With PBEsol, we obtain for the (010) surface of Pd3As2 [Ibam] (5.1 Å film) an E$_{vac}$ − E$_{F}$ of 4.38 eV.
With SG4, we obtain for a (001) slab of Cu2 La1 Ni1 [P-1] (6.0 Å thin film) an E$_{vac}$ − E$_{F}$ of 4.00 eV.
With HSE06, we obtain for a (10-10) slab of Au6 Ca2 Sb1 [P-3m1] (11.0 Å thin film) an E$_{vac}$ − E$_{F}$ of 3.76 eV.
Calculations on a (110) slab of Cu4 Ni4 Pt1 [I4/mmm] (10.7 Å thin film) with PBEsol yield an E$_{vac}$ − E$_{F}$ of 4.97 eV.